Si, Cr(i) defect, +1 charge state with 5 unpaired e⁻ by r2SCAN => direction-independent on-site spring constant k of chromium 6.3 eV/Å²